formula	symmetry	case	functional	result
Ba₂HfOS₃	Immm	-	r²SCAN	lowest optical phonon at the zone centre (negative if imaginary) 14.63 cm⁻¹
tetragonal SRO	I4/mcm	uniaxial strain ε = +1% along [001]	r²SCAN	lowest optical phonon at the zone centre (negative if imaginary) -60.24 cm⁻¹
ScPtCd	I4mm	-	PET-OMat-S (machine-learned potential)	lowest optical phonon at the zone centre (negative if imaginary) 96.26 cm⁻¹
Ag₂Zn	I4/mmm	+2.4% (100) biaxial strain, out-of-plane dimension fixed	r²SCAN	lowest optical phonon at the zone centre (negative if imaginary) 74.49 cm⁻¹
lithium hexafluoroniobate (LiNbF₆)	Fm3̄m	-	LDA	lowest optical phonon at the zone centre (negative if imaginary) -49.53 cm⁻¹
Ru₂Ir	P6̄m2	-	HSE06	lowest optical phonon at the zone centre (negative if imaginary) 84.22 cm⁻¹
Na₂PbCdCl₆	R3	[11̄00] axis strained by +1.5%, remaining dimensions unchanged	PBEsol	lowest optical phonon at the zone centre (negative if imaginary) 60.02 cm⁻¹; mean electronic relative permittivity 3.487; long-wavelength refractive index (mean over directions) 1.867
YPdCdGe₂	I4̄m2	-	r²SCAN	lowest optical phonon at the zone centre (negative if imaginary) 69.02 cm⁻¹